Computed values

Compound; Space group; Functional; Computed E_gap [eV]
Ag2Al; I4/mmm, tetragonal; r2SCAN; 0.0
AgLiAl2Se4; I-4; PBE0+SOC; 3.8